Calculated properties

Compound & System & Functional & Remark & Result \\
\hline
M-phase (P21/c) HfO$_2$ (111) film with 3 layers of metal ions and vacuum on both sides & in-plane lattice constants optimized, areas taken before relaxation, unpassivated & r²SCAN+rVV10 & this method missed its lab check & expansion (+) or contraction (−) of the 1–2 cation layer spacing relative to bulk (numbering starts at the outermost layer, both faces averaged) 1.5 % \\
M-phase (P21/c) ZrO$_2$ (-111) film with 4 layers of metal ions and vacuum on both sides & uncovered surfaces & r²SCAN+rVV10 & this method missed its lab check & expansion (+) or contraction (−) of the 1–2 cation layer spacing relative to bulk (numbering starts at the outermost layer, both faces averaged) 0.6 %; expansion (+) or contraction (−) of the 2–3 cation layer spacing relative to bulk (numbering starts at the outermost layer, both faces averaged) 0.3 % \\
free-standing Hf$_{0.5}$Zr$_{0.5}$O$_2$ slab (parent phase: polar orthorhombic Pca21, orientation: (110), cation layers: 8) & polar c axis, layer-by-layer Hf/Zr ordering, no adsorbates & r²SCAN+rVV10 & this method missed its lab check & expansion (+) or contraction (−) of the 1–2 cation layer spacing relative to bulk (numbering starts at the outermost layer, both faces averaged) -17.8 %; expansion (+) or contraction (−) of the 2–3 cation layer spacing relative to bulk (numbering starts at the outermost layer, both faces averaged) 8.1 %; expansion (+) or contraction (−) of the 3–4 cation layer spacing relative to bulk (numbering starts at the outermost layer, both faces averaged) -5.9 %; expansion (+) or contraction (−) of the 4–5 cation layer spacing relative to bulk (numbering starts at the outermost layer, both faces averaged) 3.5 % \\